Simulation summary

a 5-layer stack of BN in Ab Ca Bc Ca Ac stacking (stacking sequence read from the bottom up, capital letters denote anions) was studied in optB86b-vdW (remark: not checked against measurements), where its valence band maximum with respect to the top-surface vacuum level equals -5.914 eV and its CBM energy referenced to the top-surface vacuum level equals -1.718 eV.

Within r2SCAN+rVV10, a 5-layer stack of WS2 in AbA BcB AbA BcB CbC stacking (stacking sequence read from the bottom up, capital letters denote anions) (remark: not checked against measurements) is found to have an E_VBM(Γ) − E_vac (top side) of -5.343 eV, a VBM weight on layer 1 from the bottom of 6 %, a VBM weight on layer 2 from the bottom of 26 %, a VBM weight on layer 3 from the bottom of 35 %, a VBM weight on layer 4 from the bottom of 27 % and a VBM weight on layer 5 from the bottom of 6 %.

few-layer MoS₂ (N = 3) in the AbA CaC AbA configuration (stacking sequence read from the bottom up, capital letters denote anions) was studied in HSE06 on r2SCAN+rVV10 geometries (remark: not checked against measurements), where its E_VBM(Γ) − E_vac (top side) equals -5.857 eV, its VBM weight on layer 1 from the bottom equals 22 %, its VBM weight on layer 2 from the bottom equals 56 %, its VBM weight on layer 3 from the bottom equals 22 %, its EC(K) − E_vac,top equals -4.270 eV and its layer-projected weight of the conduction band minimum (CBM) on layer 1 from the bottom equals 0.00 %.

a bilayer of α-In2Se3 (fourfold side down) in AbBcA CbBaC stacking (stacking sequence read from the bottom up, capital letters denote anions) was studied in rev-vdW-DF2 (remark: not checked against measurements; rough, as the gap is nearly or fully closed; a layer's own planes slip at some shifts, so it may keep its form only by symmetry), where its valence band maximum with respect to the top-surface vacuum level equals -6.480 eV and its CBM energy referenced to the top-surface vacuum level equals -6.534 eV.

5-layer WSe₂ with AbA BcB AbA CaC AbA stacking (stacking sequence read from the bottom up, capital letters denote anions) was studied in optB86b-vdW (remark: not checked against measurements), where its valence band maximum with respect to the top-surface vacuum level equals -5.039 eV and its CBM energy referenced to the top-surface vacuum level equals -3.966 eV.

an α-In2Se3-type monolayer of In2S3 (at +1% biaxial strain, relaxed from a polar start, fourfold metal below and sixfold above) was studied in r2SCAN (remark: not checked against measurements), where its valence band maximum with respect to the top-surface vacuum level equals -7.442 eV and its CBM energy referenced to the top-surface vacuum level equals -5.876 eV.